Calculated properties

GGA-PBEsol run on tetragonal Sb₂AlP₂As in No. 139 finished: C44 = 33.23 GPa, Voigt-Reuss-Hill Poisson ratio ν_VRH = 0.246, aggregate compressional wave velocity VP = 5.329 km/s, speed of sound (shear waves, polycrystal) = 3.093 km/s, θD from the mean sound velocity = 373.9 K
PET-MAD-S 1.6 (machine-learned potential) run on rhombohedral Al₅N₃PAs in No. 160 finished: C44 = 41.48 GPa, Voigt-Reuss-Hill Poisson ratio ν_VRH = 0.320, empirical-model Hv = 8.036 GPa, aggregate compressional wave velocity VP = 7.762 km/s, speed of sound (shear waves, polycrystal) = 3.996 km/s, θD from the mean sound velocity = 551.6 K